| Formula | System | Method | Remark | Result |
|---|---|---|---|---|
| gas-phase dissociation GeMe3(NHtBu) → GeMe3 + NHtBu | - | B2GP-PLYP-D3(BJ)//ωB97X-D3(BJ) | not checked against measurements | BDE(0 K) 3.56 eV |
| reaction Ru(tmm)(CO)3* → Ru(CH2C(CH)CH2)(CO)3* + H* on Ru(10-11) | tmm: trimethylenemethane | harmonic transition-state theory on optB88-vdW//rev-vdW-DF2 | the same calculation in rev-vdW-DF2 missed its lab check on barriers | log10(kf/s⁻¹) at 200 °C 8.0; log10(kf/s⁻¹) at 300 °C 8.9; log10(kf/s⁻¹) at 400 °C 9.6; log10(k_rev/s⁻¹) at 300 °C, per site at unit coverages 1.0; log10 γ at 300 °C, γ = reaction probability per gas-surface collision 0.0 |